| formula | space group | method | density of states within about 0.4 eV of the Fermi energy [states/eV per atom] | BaLaSb–BaLaAs mixing energy (I4/mmm endmembers as reference) [meV atom⁻¹] |
|---|---|---|---|---|
| Ba2La2SbAs | Cmcm, orthorhombic | r²SCAN+SOC | 0.959 | 15.83 |